First-principles data

| Compound | Case | Theory | Remark | Result |
|---|---|---|---|---|
| β-Si$_{3}$N$_{4}$ | antisite silicon on the nitrogen sublattice complexed with a missing nitrogen atom (Si$_\text{N}$–V$_\text{N}$), charge +1, spin 1/2, on the N site with 3 Si at a mean 1.73 Å and the N site with 3 Si at a mean 1.74 Å, about C1 symmetry, nucleus: N with 3 Si at 1.71 to 1.73 Å, 1.73 Å from the atom with the most spin | DD-PBE0 on HSE06 geometries | - | isotropic ¹⁴N hyperfine coupling a 19.6 MHz; axial ¹⁴N hyperfine coupling b (A∥ = a + 2b) 2.46 MHz; quadrupole coupling eQVzz/h of ¹⁴N -2.14 MHz; net spin on the atom (in its Voronoi cell) 0.051 electrons |
| otherwise H-covered diamond(001)-2×1 | reaction CH3* → CH2* + H* (decomposition of an adsorbed fragment; the group's H moves to a surface C atom that is bonded to its site) at the two atoms of one dimer (C-CH3 and bare C), 1.01 nm² cell | r2SCAN+rVV10 | not checked against measurements | reaction energy -0.27 eV |